Calculated properties

| Crystal | Symmetry | Case | Theory | Remark | Result |
|---|---|---|---|---|---|
| Hf$_{2}$N(10$\bar{1}$0) | P$\bar{3}$m1, #164 | 11.1 Å thick layer | PBEsol | - | surface energy σ 2.76 J m-2 |
| SrMg5Se6 | C2/m | - | SCAN+rVV10 | doubtful: it includes the strain energy of another functional's geometry | heat of formation -1.54 eV/atom |
| HfMn | Fd-3m | Ta substituting for Hf, 1 in 12 | PBEsol+DMFT | doubtful: the result may owe much to the strain of another method's geometry | largest persistent d-electron local moment in the paramagnet 1.603 Bohr magnetons; instantaneous d-shell moment (maximum over sites) 2.596 Bohr magnetons |
| AuCa$_{2}$Si$_{3}$Zn$_{4}$ | P$\bar{4}$m2, #115 | neutral Au interstitial, 30-atom supercell, elemental reference states | PET-OMAD-S (machine-learned potential) | - | energy of formation 1.15 eV |